- ferroelectric o-phase (Pca21) Hf₀.₅Zr₀.₅O₂ (001) layer between two grounded W (110) contacts, 8 cation layers, chemically ordered alloy, +1% biaxial epitaxial strain, body-centered cubic W strained into lattice match with the film, sharp-interface monodomain model, P relative to Fm-3m fluorite: PBEsol on r²SCAN+rVV10 geometries (remark: the same calculation in HSE06 missed its lab check) n-type Schottky barrier with polarisation pointing away from the interface 1.35 eV, electron barrier Φ_e at the interface with positive bound polarization charge 1.61 eV, p-type Schottky barrier with polarisation pointing away from the interface 2.68 eV, E_F − E_V at the interface that the polarisation points towards 2.41 eV
- ferroelectric o-phase (Pca21) Hf₀.₅Zr₀.₅O₂ (001) layer between two grounded Pt (110) contacts, thickness = 8 cation planes, ordered alloy configuration, misfit strain applied to the fcc Pt electrodes, abrupt interfaces and a single domain assumed, polarization w.r.t. nonpolar cubic fluorite: TASK on r²SCAN+rVV10 geometries (remark: the same calculation in HSE06 missed its lab check; the electrode is strained by up to 5.7%; an electrode reconstructed) n-type Schottky barrier with polarisation pointing away from the interface 3.07 eV, electron barrier Φ_e at the interface with positive bound polarization charge 3.59 eV, p-type Schottky barrier with polarisation pointing away from the interface 2.27 eV, E_F − E_V at the interface that the polarisation points towards 1.76 eV